{"formula": "clean monoclinic ZrO₂(-111) surface after O-to-S exchange at 0.8 sites per nm²", "case": "1.33 nm² supercell", "xc": "r2SCAN+rVV10", "broken backbonds per supercell": 0.0}
{"formula": "initially bare cubic TaN(100) after substitution of 2.6 N per nm², each by 3 Cl", "case": "0.77 nm² supercell", "xc": "r2SCAN+rVV10", "remark": "r2SCAN+rVV10's magnetism here may be an artefact; the starting surface has a lower form", "broken backbonds per supercell": 0.0}
{"formula": "rearranged OH-terminated amorphous Al₂O₃ with 1.8 OH/nm² replaced by Br", "case": "1.11 nm² supercell", "xc": "r2SCAN+rVV10", "remark": "a rebuilt layer, which a real surface needn't reach; one patch of a glass that a learned potential made", "broken backbonds per supercell": 9}
{"formula": "initially bare Ru(10-10), after adsorbing 6.5 O per nm²", "case": "0.92 nm² cell", "xc": "r2SCAN+rVV10", "remark": "r2SCAN+rVV10's magnetism here may be an artefact", "broken backbonds per supercell": 0.0}
{"formula": "initially bare bixbyite In₂O₃(111) surface at an adsorbed HF coverage of 6.8 nm⁻²", "case": "1.78 nm² supercell", "xc": "r2SCAN+rVV10", "remark": "a rebuilt layer, which a real surface needn't reach", "broken backbonds per supercell": 10}
{"formula": "AlN(10-10), with one NH2 on each top Al and one H on each top N, after adsorbing 8.6 HF per nm²", "case": "0.93 nm² supercell", "xc": "r2SCAN+rVV10", "remark": "a rebuilt layer, which a real surface needn't reach", "broken backbonds per supercell": 6}
{"formula": "(10-10)-oriented β-Si₃N₄ with HF adsorbed on its bare surface to an areal density of 2.3 nm⁻²", "case": "1.32 nm² supercell", "xc": "r2SCAN+rVV10", "remark": "a rebuilt layer, which a real surface needn't reach", "broken backbonds per supercell": 3}
{"formula": "aminated monoclinic HfO2(001), with 3.8 bridging NH2 and 3.8 bridging OH per nm², after replacing 3.8 NH2 per nm² by Br", "case": "1.05 nm² supercell", "xc": "r2SCAN+rVV10", "remark": "the starting surface has a lower form", "broken backbonds per supercell": 0.0}
{"formula": "hydroxylated anatase TiO₂(001) [4.7 terminal OH nm⁻², 0.8 OH nm⁻² → Br]", "case": "1.28 nm² supercell", "xc": "r2SCAN+rVV10", "remark": "a rebuilt layer, which a real surface needn't reach", "broken backbonds per supercell": 1}
{"formula": "initially bare Ge(100), with buckled dimers (p(2×2)), after adsorbing 3.1 HF per nm²", "case": "1.28 nm² cell", "xc": "r2SCAN+rVV10", "broken backbonds per supercell": 0.0}
{"formula": "(0001)-oriented α-quartz SiO₂ taken from a bare surface of siloxane bridges to a loading of 3.5 adsorbed HCl per nm²", "case": "1.44 nm² supercell", "xc": "r2SCAN+rVV10", "remark": "a rebuilt layer, which a real surface needn't reach", "broken backbonds per supercell": 22}
{"formula": "silicon (100) surface, initially bare with p(2×2) buckled dimers, with 5.1 × 10¹⁴ H atoms/cm² adsorbed", "case": "1.18 nm² supercell", "xc": "r2SCAN+rVV10", "broken backbonds per supercell": 0.0}
{"formula": "Mo(110) slab, initially bare, with Cl surface coverage of 4.8 atoms per square nanometre", "case": "0.84 nm² supercell", "xc": "r2SCAN+rVV10", "broken backbonds per supercell": 0.0}
{"formula": "rearranged OH-terminated amorphous InGaZnO₄ with 1.7 OH/nm² replaced by Cl", "case": "1.16 nm² supercell", "xc": "r2SCAN+rVV10", "remark": "one patch of a glass that a learned potential made", "broken backbonds per supercell": 0.0}
{"formula": "initially bare Cu(100), after adsorbing 1.0 H per nm²", "case": "1.01 nm² cell", "xc": "r2SCAN+rVV10", "broken backbonds per supercell": 0.0}
{"formula": "initially bare NiSi(010), in the setting Pnma, whose b is the shortest axis, after adsorbing 10.6 I per nm²", "case": "1.13 nm² cell", "xc": "r2SCAN+rVV10", "remark": "a rebuilt layer, which a real surface needn't reach; the starting surface has a lower form", "broken backbonds per supercell": 18}
{"formula": "single layer of MoS₂ in which 2.9 S per nm² have been exchanged for F", "case": "1.40 nm² supercell", "xc": "r2SCAN+rVV10", "broken backbonds per supercell": 0.0}
{"formula": "initially bare wurtzite ZnO(10-10), after adsorbing 8.9 HCl per nm²", "case": "1.34 nm² cell", "xc": "r2SCAN+rVV10", "remark": "a rebuilt layer, which a real surface needn't reach", "broken backbonds per supercell": 12}
{"formula": "GaAs(110) + 17.7 Cl/nm² (adsorbed on the bare surface)", "case": "1.35 nm² supercell", "xc": "r2SCAN+rVV10", "remark": "a rebuilt layer, which a real surface needn't reach", "broken backbonds per supercell": 18}
{"formula": "hydroxylated (111) surface of bixbyite Y₂O₃ with 3.1 bridging OH groups per nm², following adsorption of 2.1 HF per nm²", "case": "1.94 nm² supercell", "xc": "r2SCAN+rVV10", "broken backbonds per supercell": 0.0}
{"formula": "Al(110) slab, initially bare, with H surface coverage of 2.2 atoms per square nanometre", "case": "0.90 nm² supercell", "xc": "r2SCAN+rVV10", "broken backbonds per supercell": 0.0}
{"formula": "Ni(111) slab, initially bare, with Cl surface coverage of 1.6 atoms per square nanometre", "case": "0.62 nm² supercell", "xc": "r2SCAN+rVV10", "broken backbonds per supercell": 0.0}
{"formula": "Si0.5Ge0.5(100)-(2×1), with one Cl on each dimer atom, after adsorbing 6.5 O per nm²", "case": "1.23 nm² cell", "xc": "r2SCAN+rVV10", "remark": "a rebuilt layer, which a real surface needn't reach; one random arrangement of the alloy", "broken backbonds per supercell": 9}
{"formula": "Ir(111), with a quarter layer of O in fcc hollows (2×2), after adsorbing 7.9 Cl per nm²", "case": "1.02 nm² supercell", "xc": "r2SCAN+rVV10", "broken backbonds per supercell": 0.0}